We ran harmonic transition-state theory on rev-vdW-DF2 on the surface reaction CH2C(CH2)NCHC(a) → CH2C(CH2)N(a) + CHC(a) over Ni-terminated Ni2Si(100) (δ phase, axes b < a < c) (remark: this method missed its lab check on barriers; the surface itself rearranges) and found that its decadic logarithm of the forward rate coefficient in s⁻¹ at 200 °C is -0.1, its decadic logarithm of the forward rate coefficient in s⁻¹ at 300 °C is 2.3 and its decadic logarithm of the forward rate coefficient in s⁻¹ at 400 °C is 4.0. When the surface reaction CH3C(CH2)O_ads → CH2C(CH2)O_ads + H_ads on single-crystal Ru(10-15) is calculated with harmonic transition-state theory on optB88-vdW//rev-vdW-DF2 (remark: the same calculation in rev-vdW-DF2 missed its lab check on barriers), the decadic logarithm of the forward rate coefficient in s⁻¹ at 200 °C is 7.7, the decadic logarithm of the forward rate coefficient in s⁻¹ at 300 °C is 8.5, the decadic logarithm of the forward rate coefficient in s⁻¹ at 400 °C is 9.0 and the base-10 logarithm of the per-site reverse rate constant in s⁻¹ at 300 °C and unit coverages is 6.2. When the reaction Al(acac)(CH3)2* → Al(CH3)2* + acac* on Rh(111) (acac: acetylacetonate) is calculated with harmonic transition-state theory on optB88-vdW//rev-vdW-DF2 (remark: the same calculation in rev-vdW-DF2 missed its lab check on barriers; a bond is so stretched that an adsorbate may be little more than its pieces), the decadic logarithm of the forward rate coefficient in s⁻¹ at 200 °C is 3.3, the decadic logarithm of the forward rate coefficient in s⁻¹ at 300 °C is 5.3 and the decadic logarithm of the forward rate coefficient in s⁻¹ at 400 °C is 6.7. We ran harmonic transition-state theory on optB88-vdW//rev-vdW-DF2 on the reaction H2O* → OH* + H* on Si-terminated NbSi2(10-12) (remark: the same calculation in rev-vdW-DF2 missed its lab check on barriers; a lower path, on which other bonds change too, may exist) and found that its decadic logarithm of the forward rate coefficient in s⁻¹ at 200 °C is 6.6, its decadic logarithm of the forward rate coefficient in s⁻¹ at 300 °C is 7.5, its decadic logarithm of the forward rate coefficient in s⁻¹ at 400 °C is 8.1, its base-10 logarithm of the per-site reverse rate constant in s⁻¹ at 300 °C and unit coverages is -2.9 and its base-10 logarithm of the reactive sticking coefficient at 300 °C is -3.8. When C6* (chain) → CCCCC* + C* on Mo(110) (chain-C6: a chain of bare carbon atoms) is calculated with harmonic transition-state theory on r2SCAN+rVV10//rev-vdW-DF2 (remark: the same calculation in rev-vdW-DF2 missed its lab check on barriers), the decadic logarithm of the forward rate coefficient in s⁻¹ at 200 °C is -3.2, the decadic logarithm of the forward rate coefficient in s⁻¹ at 300 °C is -0.3, the decadic logarithm of the forward rate coefficient in s⁻¹ at 400 °C is 1.8 and the base-10 logarithm of the per-site reverse rate constant in s⁻¹ at 300 °C and unit coverages is -1.3. We ran harmonic transition-state theory on rev-vdW-DF2 on PO* → O* + P* on Si-terminated CoSi2(111) (remark: this method missed its lab check on barriers) and found that its decadic logarithm of the forward rate coefficient in s⁻¹ at 200 °C is 3.8, its decadic logarithm of the forward rate coefficient in s⁻¹ at 300 °C is 5.4, its decadic logarithm of the forward rate coefficient in s⁻¹ at 400 °C is 6.5 and its base-10 logarithm of the per-site reverse rate constant in s⁻¹ at 300 °C and unit coverages is 9.4. When the reaction CN* → C* + N* on Si-terminated C54-TiSi2(111) is calculated with harmonic transition-state theory on RPBE//rev-vdW-DF2 (remark: the surface itself rearranges), the decadic logarithm of the forward rate coefficient in s⁻¹ at 200 °C is 2.4, the decadic logarithm of the forward rate coefficient in s⁻¹ at 300 °C is 4.3, the decadic logarithm of the forward rate coefficient in s⁻¹ at 400 °C is 5.7 and the base-10 logarithm of the per-site reverse rate constant in s⁻¹ at 300 °C and unit coverages is -5.5. When the surface reaction CH3CH(CH2)CH2_ads → CH3C(CH2)CH2_ads + H_ads on IrAl(110), Al/Ir termination is calculated with harmonic transition-state theory on rev-vdW-DF2 (remark: this method missed its lab check on barriers), the decadic logarithm of the forward rate coefficient in s⁻¹ at 200 °C is 5.1, the decadic logarithm of the forward rate coefficient in s⁻¹ at 300 °C is 6.3, the decadic logarithm of the forward rate coefficient in s⁻¹ at 400 °C is 7.2 and the base-10 logarithm of the per-site reverse rate constant in s⁻¹ at 300 °C and unit coverages is -0.2. When the reaction Zr(N(CH3)2)* + H* → Zr* + HN(CH3)2* on Si-terminated ZrSi2(021) (axes c < a < b) is calculated with harmonic transition-state theory on r2SCAN+rVV10//rev-vdW-DF2 (remark: the same calculation in rev-vdW-DF2 missed its lab check on barriers), the log10 k_fwd (s⁻¹ per site, unit coverages) at 200 °C is -11.7, the log10 k_fwd (s⁻¹ per site, unit coverages) at 300 °C is -7.6, the log10 k_fwd (s⁻¹ per site, unit coverages) at 400 °C is -4.7 and the base-10 logarithm of the per-site reverse rate constant in s⁻¹ at 300 °C and unit coverages is 3.8. When the reaction Ir(cyclo[C(CHCH3)CHCHCHCH])* → Ir* + cyclo[C(CHCH3)CHCHCHCH]* on Si-terminated IrSi(011) (axes b < a < c) is calculated with harmonic transition-state theory on optB88-vdW//rev-vdW-DF2 (remark: the same calculation in rev-vdW-DF2 missed its lab check on barriers; the saddle is mainly another motion than the bond's breaking), the decadic logarithm of the forward rate coefficient in s⁻¹ at 200 °C is -4.0, the decadic logarithm of the forward rate coefficient in s⁻¹ at 300 °C is -1.0, the decadic logarithm of the forward rate coefficient in s⁻¹ at 400 °C is 1.0 and the base-10 logarithm of the per-site reverse rate constant in s⁻¹ at 300 °C and unit coverages is 11.1. When the elementary step CH3C* + * → CH2C* + H* on tetragonal MoSi2(112) with Si termination is calculated with harmonic transition-state theory on r2SCAN+rVV10//rev-vdW-DF2 (remark: the same calculation in rev-vdW-DF2 missed its lab check on barriers), the decadic logarithm of the forward rate coefficient in s⁻¹ at 200 °C is -0.2, the decadic logarithm of the forward rate coefficient in s⁻¹ at 300 °C is 2.1 and the decadic logarithm of the forward rate coefficient in s⁻¹ at 400 °C is 3.7. We ran harmonic transition-state theory on optB88-vdW//rev-vdW-DF2 on the surface reaction CH2CHCHC_ads → CHCHCHC_ads + H_ads on single-crystal Ir(211) (remark: the same calculation in rev-vdW-DF2 missed its lab check on barriers) and found that its decadic logarithm of the forward rate coefficient in s⁻¹ at 200 °C is 8.3, its decadic logarithm of the forward rate coefficient in s⁻¹ at 300 °C is 9.1, its decadic logarithm of the forward rate coefficient in s⁻¹ at 400 °C is 9.6 and its base-10 logarithm of the per-site reverse rate constant in s⁻¹ at 300 °C and unit coverages is 6.0. When the reaction CH3N(CH)CHCN(CH3)CH3* → CH3N(CH)CHCN(CH2)CH3* + H* on Co(0001) is calculated with harmonic transition-state theory on rev-vdW-DF2 (remark: this method missed its lab check on barriers), the decadic logarithm of the forward rate coefficient in s⁻¹ at 200 °C is 5.9, the decadic logarithm of the forward rate coefficient in s⁻¹ at 300 °C is 7.1, the decadic logarithm of the forward rate coefficient in s⁻¹ at 400 °C is 8.0 and the base-10 logarithm of the per-site reverse rate constant in s⁻¹ at 300 °C and unit coverages is 4.8. We ran harmonic transition-state theory on rev-vdW-DF2 on the reaction CH2CHCCH* → CHCHCCH* + H* on Al-terminated θ-CuAl2(001) (remark: this method missed its lab check on barriers) and found that its decadic logarithm of the forward rate coefficient in s⁻¹ at 200 °C is 4.4, its decadic logarithm of the forward rate coefficient in s⁻¹ at 300 °C is 5.9, its decadic logarithm of the forward rate coefficient in s⁻¹ at 400 °C is 7.0, its base-10 logarithm of the per-site reverse rate constant in s⁻¹ at 300 °C and unit coverages is 8.6 and its base-10 logarithm of the reactive sticking coefficient at 300 °C is 0.0. When the reaction Ni(dmap)* → Ni(CH3N(CH3)CHCH(CH3)O)* + H* on Ni/Si-terminated NiSi(111) (dmap: 1-dimethylamino-2-propoxide) is calculated with harmonic transition-state theory on rev-vdW-DF2 (remark: this method missed its lab check on barriers), the decadic logarithm of the forward rate coefficient in s⁻¹ at 200 °C is -2.1, the decadic logarithm of the forward rate coefficient in s⁻¹ at 300 °C is 0.5, the decadic logarithm of the forward rate coefficient in s⁻¹ at 400 °C is 2.4 and the base-10 logarithm of the per-site reverse rate constant in s⁻¹ at 300 °C and unit coverages is 1.2. We ran harmonic transition-state theory on RPBE//rev-vdW-DF2 on MoO(OH)* dissociation to MoO2* and H* on the Mo/N termination of β-Mo2N(001) and found that its decadic logarithm of the forward rate coefficient in s⁻¹ at 200 °C is 3.6, its decadic logarithm of the forward rate coefficient in s⁻¹ at 300 °C is 5.1, its decadic logarithm of the forward rate coefficient in s⁻¹ at 400 °C is 6.2 and its base-10 logarithm of the per-site reverse rate constant in s⁻¹ at 300 °C and unit coverages is -0.3.